DFT results

## IrTeBr in C2/m, no. 12
PET-OMat-S+D3(BJ) (machine-learned potential) results
formation energy: -0.3 eV per atom

## hexagonal Ni$_3$N
DFT (r2SCAN) results
formation energy: 0.0 eV per atom

## TaIr3Al2 in P4/mmm
SCAN results
remark: doubtful: it includes the strain energy of another functional's geometry
formation energy: -1.1 eV per atom

## MoTa$_2$Ti in Fm-3m, no. 225
rMS-RPBEl results
formation energy: 0.0 eV per atom

## In$_8$P$_3$Sb$_5$ in C222, no. 21
hybrid DFT (HSE06) results
remark: doubtful: it includes the strain energy of another functional's geometry
formation energy: 0.1 eV per atom

## YB2C2 in P4/mbm
DFT (r2SCAN) results
formation energy: -0.6 eV per atom

## GdNi4Ga2Al in R-3m
DFT (r2SCAN) results
formation energy: -0.5 eV per atom

## AuPdSrAsSb in P4/nmm, no. 129
optB88-vdW results
formation energy: -0.7 eV per atom

## Eu2YAl6Ge6 in P-31m
PET-OMat-S (machine-learned potential) results
formation energy: -0.4 eV per atom

## AlGa$_3$N$_3$P in Pm, no. 6
DFT (r2SCAN) results
formation energy: -0.6 eV per atom

## CrCoH$_6$ in R-3, no. 148
SOGGA11 results
formation energy: 0.3 eV per atom

## InAsF$_6$ in R-3, no. 148
DFT (PBEsol) results
formation energy: -2.0 eV per atom

## In5PBi2Sb2 in I-4m2
MACE-MPA-0 (machine-learned potential) results
formation energy: -0.1 eV per atom

## MgAgZn2Te4 in Ama2
PET-OMat-S (machine-learned potential) results
formation energy: -0.4 eV per atom

## Mg4Pt3Hg in P4/mmm
DFT (PBEsol) results
formation energy: -0.7 eV per atom

## CuCd2GaTe4 in Pmn21
DFT (PBEsol) results
formation energy: -0.3 eV per atom

## SnMgN$_2$ in R-3m, no. 166
DFT-LDA results
remark: doubtful: it includes the strain energy of another functional's geometry
formation energy: -0.6 eV per atom

## AlCdPTe in R3m, no. 160
SevenNet-l3i5 (machine-learned potential) results
formation energy: -0.4 eV per atom

## Pd$_2$Pt$_2$Ba$_2$Sb$_3$ in I-4m2, no. 119
hybrid DFT (HSE06) results
formation energy: -0.9 eV per atom

## BaPt2Si in Pmmn
DFT (PBEsol) results
formation energy: -0.8 eV per atom

## Co$_3$Fe$_3$Mn$_2$Hf$_4$ in P-1, no. 2
MACE-MPA-0 (machine-learned potential) results
formation energy: -0.3 eV per atom

## Ga$_3$BP$_4$ in Amm2, no. 38
DFT (PBEsol) results
formation energy: -0.3 eV per atom

## ScRh5Sb in P4/mmm
DFT (PBEsol) results
formation energy: -0.4 eV per atom

## GaScB$_2$O$_6$ in R-3, no. 148
DFT (PBEsol) results
formation energy: -2.7 eV per atom